r2SCAN run on Hf5ZrCo4 (P4/mmm), (110) surface, 4.4 Å film (remark: doubtful) finished: spin polarisation near the Fermi level = -15.24 %
SevenNet-l3i5 (machine-learned potential) run on Ti2Co (I4/mmm), (101) facet, 11.3 Å film finished: surface energy = 2.07 J/m²